Calculated properties

- HfPt2Sn (Fm-3m): PBEsol+SOC electronic DOS in a window of about ±0.2 eV centered on the Fermi energy 0.520 states/eV per atom, average band velocity magnitude at E_F 6.286 10⁵ m/s
- TiTaNbC3 (I4mm): DFT-PBEsol electronic DOS in a window of about ±0.2 eV centered on the Fermi energy 0.325 states/eV per atom, VRH shear modulus G 220.1 GPa, Young's modulus E in the Hill approximation 534.3 GPa, elastic modulus C11 599.3 GPa, elastic modulus C12 218.7 GPa, elastic modulus C13 120.2 GPa
- Pd (Fm-3m), +2.25% biaxial strain in the (001) plane, other dimensions held: DFT-PBEsol electronic DOS in a window of about ±0.2 eV centered on the Fermi energy 2.238 states/eV per atom, average band velocity magnitude at E_F 2.813 10⁵ m/s, direction-averaged Drude plasma frequency 7.149 eV, intraband plasma energy for polarisation parallel to the basal plane 7.142 eV, c-axis Drude plasma frequency 7.164 eV, ρ × λ (directional average) 4.162 10⁻¹⁶ Ω m² [expt.: unstrained Pd (Fm-3m): plasma energy 5.67 eV (from infrared Drude fit, optical), plasma energy 5.5 eV, plasma energy 6.5 eV (crystalline, Drude fit)]
- GaAl2PN4 (I-42m): DFT-r2SCAN electronic DOS in a window of about ±0.2 eV centered on the Fermi energy 0.121 states/eV per atom